DFT results

r2SCAN run on ordered Cd0.75Zn0.25O [Cmmm] finished: second-order elastic constant C11 = 211 GPa, second-order elastic constant C12 = 119 GPa, second-order elastic constant C13 = 90.6 GPa, second-order elastic constant C22 = 237 GPa, second-order elastic constant C23 = 116 GPa, second-order elastic constant C33 = 190 GPa